formula & symmetry & system & method & remark & result \\
\hline
SnGe2STe2 & Pm & neutral H interstitial, 24-atom cell, from the pure elements & HSE06 & doubtful: it includes the strain energy of another functional's geometry & formation energy E_f 1.38 eV \\
Ca6SbP5 & P31m & - & HSE06 & - & median of the energy distribution of optical transitions 4.516 eV \\
Sc10In3Te3 & P-62m & - & PBEsol & - & DOS within ~0.4 eV of EF 0.848 states/eV per atom \\
Hf5Pd3 & P4/mmm & - & MACE-MPA-0 (machine-learned potential) & - & bulk modulus 144 GPa \\